DFT results

Within r²SCAN+U, CaMo2O2(PO4)2 in C2/c is found to have a shear modulus of 71.6 GPa, a Young's modulus (Y) of 180 GPa, a Poisson ratio (ν) of 0.26, a D_calc of 4.19 g/cm³, a bulk modulus under hydrostatic loading of 123 GPa and an A_U of 0.33.